Calculated properties

| Compound | Space group | System | Theory | Bond length d of the most stretched Al–Al pair at a tensile strain of 0% [Å] | Bond length d of the most stretched Al–Al pair at a tensile strain of 1% [Å] | Bond length d of the most stretched Al–Al pair at a tensile strain of 2.5% [Å] | Bond length d of the most stretched Al–Al pair at a tensile strain of 5% [Å] | Bond length d of the most stretched Al–Al pair at a tensile strain of 7.5% [Å] | Bond length d of the most stretched Al–Al pair at a tensile strain of 10% [Å] |
|---|---|---|---|---|---|---|---|---|---|
| cubic Al | Fm-3m | uniaxial tension along [111] superimposed on a constant hydrostatic pressure of 8 GPa, other stress components relaxed, stress and strain relative to the hydrostatic state | r2SCAN | 2.752 | 2.768 | 2.793 | 2.835 | 2.878 | 2.922 |